First-principles data

Calculations on MgCaSrPAs in Cmc2₁ (pressurized to 1 GPa) with HSE yield an a of 4.293 Å, a b of 16.54 Å, a c of 7.167 Å, a ρ_calc of 3.365 g/cm^3, a mean nearest-neighbour distance of 2.743 Å and a min. Sr–1NN distance of 3.062 Å.
With r²SCAN, we obtain for KFrF₂ in R-3m an a of 4.058 Å, a c of 20.00 Å, a ρ_calc of 5.244 g/cm^3, a mean nearest-neighbour distance of 2.810 Å, a min. Fr–1NN distance of 3.025 Å and a maximum first-shell Fr–neighbour separation r_max of 3.025 Å.
Calculations on MoTa₇ in Cmmm with r²SCAN yield an a of 6.581 Å, a b of 13.15 Å, a c of 3.273 Å, a ρ_calc of 15.98 g/cm^3, a mean nearest-neighbour distance of 2.816 Å and a min. Mo–1NN distance of 2.791 Å.
With r²SCAN, we obtain for BiCaS₂Br in C2/m (+3% biaxial strain parallel to (010)) an a of 13.83 Å, a b of 4.013 Å, a c of 10.43 Å, a ρ_calc of 4.510 g/cm^3, a mean nearest-neighbour distance of 2.718 Å and a min. Br–1NN distance of 2.863 Å.